First-principles data

When La2Rh4AuAs3 (P-4m2, no. 115) is calculated with r²SCAN+SOC, the density of states within about 0.4 eV of the Fermi energy is 0.557 states/eV per atom. When Mn2Fe2Co (R-3m, no. 166) is calculated with GGA-PBEsol, the V/N is 10.1 Å³/atom. We ran SevenNet-l3i5+D3(BJ) (machine-learned potential) on Ag2HfCl6 (P-31m, no. 162) and found that its V/N is 25.1 Å³/atom. We ran HSE on S substituting for O in MgAl2O4 spinel (Fd-3m) (1 in 32) and found that its calculated max. energy gap near E_F is 5.938 eV and its calculated HOMO-LUMO gap is 5.938 eV. We ran SevenNet-0 (machine-learned potential) on CaIrAlGa5 (P4mm, no. 99) and found that its V/N is 19.4 Å³/atom. When the (100) face of LaMn2SiN (Cmcm, no. 63) (7.6 Å film) is calculated with PET-OMat-S (machine-learned potential) (remark: not the ground state), the γ_surf is 1.52 J m⁻². When substitutional chlorine on the carbon site (Cl(C)) (site 3 of 3) in Ti4Cr2C3N3 (P3m1, no. 156) (1 in 12) is calculated with GGA-PBEsol, the a is 3.006 Å, the unit-cell parameter c is 14.44 Å, the mean dopant–neighbour distance over the 6 closest atoms is 2.351 Å and the relative change in mean atomic volume is 1.735 %. When substitutional cobalt on the manganese site (Co(Mn)) in Cu3Au-type MnPt3 (11.1% Co) is calculated with TASK, the density of states within about 0.4 eV of the Fermi energy is 0.633 states/eV per atom, the near-E_F spin polarization is 2.49 %, the M_tot per cell is 41.33 μ_B and the maximum site-projected spin moment is 4.215 μ_B. When the (101) face of Ta4PtNi (P4/mcc, no. 124) (3.9 Å film) is calculated with BEEF-vdW (remark: doubtful: it includes the strain energy of another functional's geometry), the γ_surf is 2.57 J m⁻². We ran DFT-LDA on MnFe2Ni3 (C2/m, no. 12) and found that its calculated band gap is 0.00 eV. When substitutional germanium on the carbon site (Ge(C)) (next to 3 Si and 1 Ta) in TaTi2SiC4 (P3m1, no. 156) (1 in 16) is calculated with r²SCAN+rVV10, the density of states within about 0.4 eV of the Fermi energy is 0.225 states/eV per atom. We ran HSE on a neutral As vacancy (8-fold site) in NpAs2 (P4/nmm) (24-atom cell) and found that its density of states within about 0.4 eV of the Fermi energy is 0.294 states/eV per atom, its near-E_F spin polarization is 14.33 %, its M_tot per cell is 24.38 μ_B and its maximum site-projected spin moment is 2.974 μ_B. When the (10-10) face of NiAs-type CoS (P6_3/mmc, no. 194) (5.7 Å film) is calculated with GGA-PBEsol, the γ_surf is 0.55 J m⁻². When Mg4Ag6InHg (P2/m, no. 10) is calculated with rev-vdW-DF2, the density of states within about 0.4 eV of the Fermi energy is 0.246 states/eV per atom. When substitutional zinc on the silicon site (Zn(Si)) in SrSi2-type BaSi2 (1 in 32) is calculated with evGW0@r²SCAN, the calculated max. energy gap near E_F is 0.333 eV and the calculated HOMO-LUMO gap is 0.333 eV. In the lab, undoped BaSi2 (orthorhombic) shows a band gap of 1.3 eV (polycrystal, resistivity vs temperature). When a neutral Sc-on-Zn antisite in ScZn2Ga (P4/mmm) (32-atom cell, from the pure elements) is calculated with r²SCAN, the formation energy E_f is 0.17 eV. When substitutional zirconium on the niobium site (Zr(Nb)) (14-fold site) in Nb4W2Mo3 (P-3m1, no. 164) (1 in 16) is calculated with r²SCAN+D3(BJ)-ATM (remark: doubtful: the average over energy may be far from the value at the Fermi level itself, and can even change the other way), the density of states within about 0.4 eV of the Fermi energy is 0.594 states/eV per atom. We ran r²SCAN on the (100) face of Au4InSnSb2 (I4/mmm, no. 139) (5.6 Å film) and found that its γ_surf is 0.48 J m⁻². We ran HSEsol on NaSr2Ta3O9 (P-3m1, no. 164) and found that its density of states within about 0.4 eV of the Fermi energy is 0.167 states/eV per atom. We ran GGA-PBEsol on the (010) face of La2NiSb (Pnma, no. 62) (9.0 Å film) and found that its γ_surf is 1.14 J m⁻². We ran r²SCAN on the (110) face of Mg3TaPd4 (P4/mmm, no. 123) (4.1 Å film) and found that its calculated band gap is 0.00 eV. When substitutional lead on the indium site (Pb(In)) (site 1 of 8) in ordered InP0.75Sb0.25 (P1, no. 1) (1 in 16) is calculated with r²SCAN+rVV10 (remark: doubtful: it includes the strain energy of another functional's geometry), the substitutional energy is 1.37 eV. When the neutral hydrogen interstitial (H(i)) in Ga6PAs2Sb3 (P3m1, no. 156) (36-atom cell) is calculated with PBEsol+D3(BJ) (remark: doubtful), the M_tot per cell is 0.363 μ_B and the maximum site-projected spin moment is 0.043 μ_B. We ran r²SCAN+rVV10 on substitutional silver on the cadmium site (Ag(Cd)) (site 1 of 2) in Mg2BeCdS4 (R3m, no. 160) (1 in 6) (remark: doubtful: the moment doesn't fit the electron count, so bands are partly filled on this k-mesh) and found that its M_tot per cell is 0.534 μ_B and its maximum site-projected spin moment is 0.103 μ_B. When Zr2PdSi2 (Immm) is calculated with GGA-PBEsol, the lowest ω_opt(Γ) (< 0 if imaginary) is 138.2 cm⁻¹. We ran r²SCAN+SOC on substitutional selenium on the sulfur site (Se(S)) in HfZrCS (P-3m1, no. 164) (1 in 8) and found that its density of states within about 0.4 eV of the Fermi energy is 0.210 states/eV per atom. When Pd3CuAu4 (Cmmm, no. 65) is calculated with EAM (force field), the V/N is 15.5 Å³/atom. We ran HSE on Ag2CdGeTeS3 (P1, no. 1) and found that its energy of mixing ΔE_mix (reference states: Ag2CdGeTe4 and Ag2CdGeS4, both in space group I-4) is 21.02 meV atom⁻¹. We ran r²SCAN on Si4CSnGe2 (Cm, no. 8) (remark: doubtful: the cell and its end members may not have kept one structure) and found that its energy of mixing ΔE_mix (reference states: Si4CGe3 and Si4CSn3, both in space group Cm) is 68.21 meV atom⁻¹. We ran GGA-PBEsol on the (110) face of TiNbSi4 (F222, no. 22) (8.3 Å film) and found that its density of states within about 0.2 eV of the Fermi energy is 0.475 states/eV per atom. When Sc4AgIn2Ga (R-3m, no. 166) is calculated with PET-OMAD-S (machine-learned potential), the V/N is 20.2 Å³/atom. When substitutional carbon on the sulfur site (C(S)) in NiAs-type TiS (1 in 18) is calculated with r²SCAN, the substitutional energy is 2.47 eV.